Compound, System, Functional, Remark, Result
amorphous Ga-Zn oxide (Ga:Zn = 1:1), "O atom (bonded to 2 Ga and 1 Zn; 3.24 Å from the defect) at interstitial H (charge +1; as a hydroxyl; nearest metals Ga at 2.4 Å, Zn at 2.6 Å, Zn at 2.6 Å, Ga at 2.6 Å and Zn at 2.7 Å)", HSE06 on r2SCAN geometries, such values missed their lab check; a learned potential made the glass, quadrupole coupling C_Q of ¹⁷O 5.56 MHz
amorphous indium-zinc oxide (2:1 In:Zn), "O atom (bonded to 3 In and 1 Zn at 1.93 to 2.28 Å), non-defective cell, melt-quench realization 5", HSE06 on r2SCAN geometries, such values missed their lab check; a learned potential made the glass, quadrupole coupling C_Q of ¹⁷O 1.69 MHz
amorphous indium-zinc oxide (5:1 In:Zn), "O atom (bonded to 3 In; 3.31 Å from the defect) at an O vacancy (charge 0; the missing O was bonded to 3 In; nearest metals In at 1.6 Å, In at 1.9 Å, In at 2.1 Å, In at 3.6 Å and In at 3.6 Å)", HSE06 on r2SCAN geometries, such values missed their lab check; a learned potential made the glass, quadrupole coupling C_Q of ¹⁷O 5.11 MHz
amorphous InGaZnO4, "O atom (bonded to 2 In and 1 Ga; 3.94 Å from the defect) at an O vacancy holding one H (charge -1; as H on metal; the missing O was bonded to 3 In and 1 Zn; nearest metals In at 1.7 Å, Zn at 1.7 Å, In at 2.1 Å, In at 2.5 Å and Ga at 3.6 Å)", HSE06 on r2SCAN geometries, "such values missed their lab check; a learned potential made the glass; it may ionize in a larger cell; metals trap two of the electrons, and in HSE06 such forms are almost never as stable as charge +1", quadrupole coupling C_Q of ¹⁷O 5.63 MHz
amorphous indium gallium zinc oxide with an atomic ratio of In:Ga:Zn = 1:4:1, "O atom (bonded to 1 In, 2 Ga and 1 Zn at 1.91 to 2.16 Å), non-defective cell, melt-quench realization 6", HSE06 on r2SCAN geometries, such values missed their lab check; a learned potential made the glass, quadrupole coupling C_Q of ¹⁷O -1.68 MHz
amorphous indium-gallium oxide (2:1 In:Ga), "O atom (bonded to 2 In and 1 Ga; 3.23 Å from the defect) at interstitial H (charge +1; as a hydroxyl; nearest metals In at 2.5 Å, In at 2.5 Å, In at 2.8 Å, In at 3.0 Å and In at 3.1 Å)", HSE06 on r2SCAN geometries, such values missed their lab check; a learned potential made the glass, quadrupole coupling C_Q of ¹⁷O 3.97 MHz
amorphous indium gallium zinc oxide with an atomic ratio of In:Ga:Zn = 3:2:1, "O atom (bonded to 1 In, 1 Ga and 1 Zn at 1.79 to 2.06 Å), non-defective cell, melt-quench realization 7", DFT-r2SCAN, such values missed their lab check; a learned potential made the glass, quadrupole coupling C_Q of ¹⁷O 5.00 MHz; field-gradient asymmetry η 0.76
amorphous Ga-Zn oxide (Ga:Zn = 5:1), "O atom (bonded to 3 Ga; 1.65 Å from the defect) at interstitial H (charge -1; as a hydroxyl; nearest metals Ga at 2.3 Å, Ga at 2.5 Å, Ga at 2.6 Å, Zn at 2.7 Å and Ga at 2.9 Å)", LAK on r2SCAN geometries, such values missed their lab check; a learned potential made the glass; metals trap two of the electrons, quadrupole coupling C_Q of ¹⁷O 3.80 MHz
amorphous gallium-zinc oxide (1:2 Ga:Zn), "O atom (bonded to 2 Ga and 1 Zn at 1.82 to 2.02 Å), non-defective cell, melt-quench realization 7", HSE06 on r2SCAN geometries, such values missed their lab check; a learned potential made the glass, quadrupole coupling C_Q of ¹⁷O 5.57 MHz
amorphous indium-gallium oxide (1:5 In:Ga), "O atom (bonded to 3 Ga; 3.70 Å from the defect) (the higher in coupling of 2 such) at an O vacancy holding one H (charge -1; as H on metal; the missing O was bonded to 4 Ga; nearest metals Ga at 1.4 Å, Ga at 1.8 Å, Ga at 2.3 Å, Ga at 2.5 Å and Ga at 3.3 Å)", DFT-r2SCAN, "such values missed their lab check; a learned potential made the glass; it may ionize in a larger cell; metals trap two of the electrons, and in HSE06 such forms are almost never as stable as charge +1", quadrupole coupling C_Q of ¹⁷O 5.82 MHz; field-gradient asymmetry η 0.20
amorphous Ga2O3, "O atom (bonded to 3 Ga; 2.86 Å from the defect) at an O vacancy with one H 2.3 Å away (charge -1; as H on metal; the missing O was bonded to 3 Ga; the metals nearest to the vacant site are Ga at 1.0 Å, Ga at 1.7 Å, Ga at 3.0 Å, Ga at 3.5 Å and Ga at 3.6 Å)", DFT-r2SCAN, such values missed their lab check; a learned potential made the glass; metals trap two of the electrons; includes a lasting rearrangement of the glass, quadrupole coupling C_Q of ¹⁷O 5.24 MHz; field-gradient asymmetry η 0.37
amorphous gallium-zinc oxide (2:1 Ga:Zn), "O atom (bonded to 2 Ga and 1 Zn at 1.82 to 2.05 Å), non-defective cell, melt-quench realization 8", HSE06 on r2SCAN geometries, "such values missed their lab check; a learned potential made the glass; the sign means little, as η is near 1", quadrupole coupling C_Q of ¹⁷O 5.08 MHz